First-principles data

rev-vdW-DF2 predicts that surface-bound CH2NCHCH on aluminum-terminated Ni2Al3(10-11) has a nearest-neighbour C_ads–Al_surf distance of 2.09 Å, a nearest-neighbour N_ads–Al_surf distance of 1.91 Å, an internal C-H bond length of the adsorbate of 1.10 Å, a d(C–C) in the adsorbate of 1.44 Å and a longest C-N bond length in the adsorbate of 1.47 Å.

rev-vdW-DF2 predicts that CH3C(CH2)CH3 adsorbed on Al/Cu-terminated η2-CuAl(001) (axes b < c < a) has a nearest-neighbour C_ads–Al_surf distance of 2.02 Å and a longest C–C bond in the adsorbed species of 1.54 Å.